{"formula": "amorphous SiO2 with 4.1 OH per nm²", "case": "bis(cyclopentadienyl)ruthenium adsorbed on a full inhibitor layer of (dimethylamino)trimethylsilane (bound by SiMe3(NMe2) + H* → SiC3H9* + C2H7N; 2.8 per nm²), 1.45 nm² cell, gas at 10 Pa", "xc": "transition-state theory on rev-vdW-DF2//r2SCAN+rVV10", "remark": "not checked against measurements; one patch of a glass that a learned potential made; the slab has a lower form; with estimated vibrations", "log10 θ_eq of the intact molecule at 250 °C, neglecting reactions": -8.9}